compound; symmetry; case; functional; volume per atom [Å^3/atom]
La4SnSe3; I4/mmm; -0.75% uniaxial strain along [110]; r2SCAN; 30.3